Task: estimate the PBEsol result for La2CoIn8 [#123].
Answer: formation energy per atom -0.39 eV/atom

Task: estimate the LDA result for ordered SnS0.8Se1.2 [#12] (remark: doubtful: it includes the strain energy of another functional's geometry).
Answer: formation energy per atom -0.44 eV/atom

Q: What does PBEsol give for Pd5Ge [#12]?
A: The formation energy per atom is -0.33 eV/atom.

Q: What does PBEsol give for Co5NiIn6 [#65]?
A: The formation energy per atom is 0.05 eV/atom.

Task: estimate the r2SCAN result for CuSnAgIn [#25] (remark: doubtful: it includes the strain energy of another functional's geometry).
Answer: formation energy per atom 0.16 eV/atom

Q: What does PBEsol give for Sr2RuPbO6 [#123]?
A: The formation energy per atom is -1.74 eV/atom.

Task: estimate the r2SCAN+SOC result for Hf2ZrTi3Sn3 [#38].
Answer: formation energy per atom -0.43 eV/atom

Q: What does optB88-vdW give for Ca2LaIn9 [#139] (remark: doubtful: it includes the strain energy of another functional's geometry)?
A: The formation energy per atom is -0.37 eV/atom.

Q: What does HSE06+D3(BJ) give for TaPt2S2Se4 [#156] (remark: doubtful: it includes the strain energy of another functional's geometry)?
A: The formation energy per atom is -0.61 eV/atom.

Q: What does optB88-vdW give for Ge3S5Te [#156] (remark: doubtful: it includes the strain energy of another functional's geometry)?
A: The formation energy per atom is -0.26 eV/atom.

Task: estimate the r2SCAN+rVV10 result for ordered Ca0.5Sr0.5S0.5Te0.5 [#160].
Answer: formation energy per atom -2.21 eV/atom

Q: What does r2SCAN+rVV10 give for Hg2SnSTeSe [#63] (remark: doubtful: it includes the strain energy of another functional's geometry)?
A: The formation energy per atom is -0.22 eV/atom.